We ran r²SCAN on FeSN [Pmn21] (remark: doubtful: the cell and its end members may not have kept one structure) and found that its energy of mixing ΔE_mix (reference states: FeN2 and FeS2, both in space group Pnnm) is 126.1 meV atom⁻¹.